First-principles data

amorphous Ga-Zn mixed oxide with a molar Ga-to-Zn ratio of 5:1, O atom (bonded to 3 Ga; 2.80 Å from the defect) at interstitial H (charge -1; as H on metal; nearest metals Ga at 1.5 Å, Zn at 2.0 Å, Ga at 3.0 Å, Ga at 3.3 Å and Ga at 3.3 Å)
functional: r2SCAN
remark: such values missed their lab check; a learned potential made the glass; usually not the lowest form at this charge; includes a lasting rearrangement of the glass
¹⁷O C_Q: 4.75 MHz
quadrupolar asymmetry parameter η_Q: 0.10

amorphous In-Ga mixed oxide with a molar In-to-Ga ratio of 1:5, O atom (bonded to 1 In and 2 Ga; 3.00 Å from the defect) at an O vacancy (charge +2; the missing O was bonded to 1 In and 2 Ga; nearest metals Ga at 2.2 Å, In at 2.3 Å, Ga at 2.7 Å, Ga at 2.9 Å and Ga at 3.3 Å)
functional: LAK on r²SCAN geometries
remark: such values missed their lab check; a learned potential made the glass
¹⁷O C_Q: 5.55 MHz

amorphous In-Zn mixed oxide with a molar In-to-Zn ratio of 1:5, O atom (bonded to 4 Zn at 1.88 to 2.09 Å), defect-free, quenched sample 4
functional: LAK on r²SCAN geometries
remark: such values missed their lab check; a learned potential made the glass
¹⁷O C_Q: 2.98 MHz

amorphous Ga-Zn oxide (Ga:Zn = 2:1), O atom (bonded to 3 Ga; 2.97 Å from the defect) at an O vacancy holding one H (charge -1; as H on metal; the missing O was bonded to 2 Ga and 1 Zn; nearest metals Ga at 1.8 Å, Ga at 1.9 Å, Ga at 3.1 Å, Ga at 3.1 Å and Zn at 3.3 Å)
functional: r2SCAN
remark: such values missed their lab check; a learned potential made the glass; metals trap two of the electrons
¹⁷O C_Q: -4.23 MHz
quadrupolar asymmetry parameter η_Q: 0.72

a-InGaZnO4 at a low density of 4.75 g/cm³, O atom (bonded to 1 In and 2 Ga; 3.83 Å from the defect) at interstitial H (charge -1; as a hydroxyl; nearest metals In at 2.5 Å, Zn at 2.7 Å, Zn at 2.7 Å, In at 3.6 Å and Ga at 3.6 Å)
functional: r2SCAN
remark: such values missed their lab check; a learned potential made the glass; metals trap two of the electrons, and in HSE06 such forms are almost never as stable as charge +1
¹⁷O C_Q: -5.45 MHz
quadrupolar asymmetry parameter η_Q: 0.76

amorphous In-Ga-Zn-O (In:Ga:Zn = 2:3:1), O atom (bonded to 1 Ga and 2 Zn; 3.86 Å from the defect) at interstitial H (charge -1; as H on metal; nearest metals In at 2.0 Å, In at 2.0 Å, Ga at 2.6 Å, Zn at 3.2 Å and In at 3.3 Å)
functional: HSE06 on r²SCAN geometries
remark: such values missed their lab check; a learned potential made the glass; usually not the lowest form at this charge
¹⁷O C_Q: 4.93 MHz

amorphous Ga-Zn oxide (Ga:Zn = 1:1), O atom (bonded to 2 Ga and 1 Zn; 2.80 Å from the defect) at interstitial H (charge -1; as a hydroxyl; nearest metals Zn at 2.4 Å, Ga at 2.5 Å, Ga at 2.6 Å, Zn at 2.7 Å and Ga at 3.0 Å)
functional: LAK on r²SCAN geometries
remark: such values missed their lab check; a learned potential made the glass; metals trap two of the electrons; includes a lasting rearrangement of the glass
¹⁷O C_Q: -4.65 MHz

amorphous In-Ga-Zn-O (In:Ga:Zn = 3:2:1), O atom (bonded to 2 In, 1 Ga and 1 Zn; 3.35 Å from the defect) at interstitial H (charge +1; as a hydroxyl; nearest metals In at 2.4 Å, In at 2.6 Å, Ga at 3.0 Å, In at 3.1 Å and In at 3.3 Å)
functional: HSE06 on r²SCAN geometries
remark: such values missed their lab check; a learned potential made the glass
¹⁷O C_Q: -3.04 MHz

amorphous In-Ga-Zn-O (In:Ga:Zn = 2:1:3), O atom (bonded to 4 Zn; 2.64 Å from the defect) at interstitial H (charge -1; as H on metal; nearest metals Zn at 1.7 Å, Zn at 1.8 Å, Zn at 1.9 Å, Ga at 3.5 Å and In at 3.5 Å)
functional: HSE06 on r²SCAN geometries
remark: such values missed their lab check; a learned potential made the glass; usually not the lowest form at this charge; includes a lasting rearrangement of the glass
¹⁷O C_Q: 2.30 MHz

amorphous In-Ga-Zn-O (In:Ga:Zn = 1:4:1), O atom (bonded to 1 In and 2 Ga; 3.72 Å from the defect) at an O vacancy holding one H (charge +1; as H on metal; the missing O was bonded to 1 In and 3 Ga; nearest metals Ga at 1.9 Å, Ga at 2.1 Å, Ga at 2.5 Å, In at 2.5 Å and Ga at 3.2 Å)
functional: LAK on r²SCAN geometries
remark: such values missed their lab check; a learned potential made the glass; the sign means little, as η is near 1
¹⁷O C_Q: -5.68 MHz

amorphous Ga-Zn mixed oxide with a molar Ga-to-Zn ratio of 1:2, O atom (bonded to 1 Ga and 3 Zn; 3.86 Å from the defect) at an O vacancy holding one H (charge +1; as H on metal; the missing O was bonded to 2 Ga and 1 Zn; nearest metals Zn at 1.9 Å, Ga at 2.0 Å, Ga at 2.4 Å, Zn at 3.2 Å and Ga at 3.3 Å)
functional: HSE06 on r²SCAN geometries
remark: such values missed their lab check; a learned potential made the glass
¹⁷O C_Q: -2.21 MHz

amorphous In-Ga-Zn-O (In:Ga:Zn = 1:2:1), O atom (bonded to 1 Ga and 2 Zn; to 1 In, 1 Ga and 2 Zn without the defect; 3.08 Å from the defect) at an O vacancy (charge 0; the missing O was bonded to 1 In, 1 Ga and 1 Zn; nearest metals Ga at 1.7 Å, In at 1.8 Å, Zn at 1.9 Å, Ga at 3.7 Å and In at 4.0 Å)
functional: LAK on r²SCAN geometries
remark: such values missed their lab check; a learned potential made the glass
¹⁷O C_Q: 4.61 MHz

amorphous In-Ga-Zn oxide (In:Ga:Zn = 5:1:6), O atom (bonded to 1 In, 1 Ga and 1 Zn; 2.97 Å from the defect) at an O vacancy with one H 2.1 Å away (charge -1; as H on metal; the missing O was bonded to 2 In and 2 Zn; the metals nearest to the vacant site are In at 1.4 Å, Zn at 2.2 Å, Zn at 2.6 Å, Zn at 2.7 Å and In at 2.7 Å)
functional: LAK on r²SCAN geometries
remark: such values missed their lab check; a learned potential made the glass; the structure isn't a minimum in HSE06; it may ionize in a larger cell; metals trap two of the electrons, and in HSE06 such forms are almost never as stable as charge +1
¹⁷O C_Q: 3.46 MHz

non-crystalline Ga2O3, O atom (neighbours Ga at 1.85 Å (which has 4 O), Ga at 1.91 Å (5 O), Ga at 1.96 Å (5 O); 2.31 Å from the defect) at an O vacancy (charge +2; the missing O was bonded to 4 Ga; nearest metals Ga at 2.1 Å, Ga at 2.2 Å, Ga at 2.3 Å, Ga at 2.5 Å and Ga at 3.4 Å)
functional: HSE06 on r²SCAN geometries
remark: such values missed their lab check; a learned potential made the glass
¹⁷O C_Q: 6.50 MHz
quadrupolar asymmetry parameter η_Q: 0.72

amorphous In-Ga-Zn-O (In:Ga:Zn = 10:1:1), O atom (bonded to 3 In and 1 Ga at 1.85 to 2.40 Å), defect-free, quenched sample 6
functional: r²SCAN with semicore states
remark: such values missed their lab check; a learned potential made the glass
¹⁷O C_Q: -2.77 MHz

amorphous In-Ga oxide (In:Ga = 2:1), O atom (bonded to 2 In and 1 Ga at 1.82 to 2.17 Å), defect-free, quenched sample 8
functional: LAK on r²SCAN geometries
remark: such values missed their lab check; a learned potential made the glass
¹⁷O C_Q: 3.24 MHz

amorphous In-Zn mixed oxide with a molar In-to-Zn ratio of 5:1, O atom (bonded to 4 In; 3.49 Å from the defect) at an O vacancy holding one H (charge +1; as H on metal; the missing O was bonded to 3 In and 1 Zn; nearest metals In at 2.1 Å, In at 2.2 Å, In at 2.6 Å, Zn at 3.3 Å and In at 3.4 Å)
functional: HSE06 on r²SCAN geometries
remark: such values missed their lab check; a learned potential made the glass
¹⁷O C_Q: 1.75 MHz

amorphous In-Ga-Zn-O (In:Ga:Zn = 1:3:6), O atom (bonded to 2 Ga and 1 Zn; 2.41 Å from the defect) at interstitial H (charge -1; as H on metal; nearest metals Zn at 1.7 Å, Ga at 1.9 Å, Zn at 2.1 Å, Ga at 2.4 Å and Zn at 2.9 Å)
functional: LAK on r²SCAN geometries
remark: such values missed their lab check; a learned potential made the glass; usually not the lowest form at this charge
¹⁷O C_Q: 4.90 MHz

amorphous In-Ga mixed oxide with a molar In-to-Ga ratio of 1:2, O atom (bonded to 1 In and 2 Ga; 2.34 Å from the defect) at an O vacancy holding two H (charge +2; as one H on metal and a hydroxyl; the missing O was bonded to 1 In and 2 Ga; nearest metals Ga at 1.9 Å, In at 2.2 Å, Ga at 2.5 Å, Ga at 2.8 Å and Ga at 3.6 Å)
functional: r2SCAN
remark: such values missed their lab check; a learned potential made the glass
¹⁷O C_Q: 5.59 MHz
quadrupolar asymmetry parameter η_Q: 0.79

amorphous In-Zn mixed oxide with a molar In-to-Zn ratio of 1:3, O atom (bonded to 2 In and 2 Zn at 2.02 to 2.41 Å), defect-free, quenched sample 5
functional: r²SCAN with semicore states
remark: such values missed their lab check; a learned potential made the glass; the sign means little, as η is near 1
¹⁷O C_Q: 2.83 MHz

amorphous In-Ga-Zn-O (In:Ga:Zn = 5:1:3), O atom (bonded to 2 In and 2 Zn; 3.15 Å from the defect) at an O vacancy holding one H (charge +1; as H on metal; the missing O was bonded to 4 In; nearest metals In at 2.0 Å, In at 2.0 Å, In at 2.3 Å, In at 3.6 Å and In at 3.6 Å)
functional: LAK on r²SCAN geometries
remark: such values missed their lab check; a learned potential made the glass
¹⁷O C_Q: -1.69 MHz

amorphous In-Ga-Zn-O (In:Ga:Zn = 1:3:2), O atom (bonded to 1 In and 2 Ga at 1.89 to 2.10 Å), defect-free, quenched sample 8
functional: LAK on r²SCAN geometries
remark: such values missed their lab check; a learned potential made the glass
¹⁷O C_Q: 2.72 MHz

amorphous In-Ga-Zn-O (In:Ga:Zn = 2:1:2), O atom (neighbours In at 2.06 Å (which has 4 O), In at 2.10 Å (6 O), In at 2.23 Å (5 O); 2.81 Å from the defect) at interstitial H (charge -1; as H on metal; nearest metals Zn at 1.6 Å, In at 1.9 Å, Ga at 3.4 Å, Zn at 3.5 Å and Zn at 3.5 Å)
functional: HSE06 on r²SCAN geometries
remark: such values missed their lab check; a learned potential made the glass; usually not the lowest form at this charge
¹⁷O C_Q: 2.89 MHz
quadrupolar asymmetry parameter η_Q: 0.17

amorphous In-Ga mixed oxide with a molar In-to-Ga ratio of 3:1, O atom (bonded to 3 In and 1 Ga at 1.87 to 2.46 Å), defect-free, quenched sample 7
functional: r²SCAN with semicore states
remark: such values missed their lab check; a learned potential made the glass; the sign means little, as η is near 1
¹⁷O C_Q: -2.59 MHz

amorphous In-Zn mixed oxide with a molar In-to-Zn ratio of 1:2, O atom (bonded to 2 In and 2 Zn; to 1 In and 2 Zn without the defect; 3.96 Å from the defect) at an O vacancy (charge +2; the missing O was bonded to 1 In and 3 Zn; nearest metals Zn at 2.0 Å, Zn at 2.1 Å, Zn at 2.5 Å, In at 2.8 Å and In at 2.9 Å)
functional: LAK on r²SCAN geometries
remark: such values missed their lab check; a learned potential made the glass; includes a lasting rearrangement of the glass
¹⁷O C_Q: 1.39 MHz

amorphous In-Zn oxide (In:Zn = 1:1), O atom (bonded to 1 In and 3 Zn; 3.48 Å from the defect) at an O vacancy (charge +2; the missing O was bonded to 2 In and 2 Zn; nearest metals In at 2.4 Å, In at 2.7 Å, Zn at 2.7 Å, Zn at 2.7 Å and Zn at 2.7 Å)
functional: HSE06 on r²SCAN geometries
remark: such values missed their lab check; a learned potential made the glass; the sign means little, as η is near 1
¹⁷O C_Q: 3.46 MHz

amorphous In-Zn mixed oxide with a molar In-to-Zn ratio of 2:1, O atom (neighbours Zn at 1.98 Å (which has 4 O), Zn at 2.00 Å (4 O), Zn at 2.16 Å (4 O), In at 2.20 Å (5 O); 1.61 Å from the defect) at an O vacancy (charge +2; the missing O was bonded to 1 In and 3 Zn; nearest metals Zn at 1.8 Å, Zn at 2.0 Å, In at 2.7 Å, Zn at 2.7 Å and In at 3.3 Å)
functional: LAK on r²SCAN geometries
remark: such values missed their lab check; a learned potential made the glass
¹⁷O C_Q: -1.85 MHz
quadrupolar asymmetry parameter η_Q: 0.48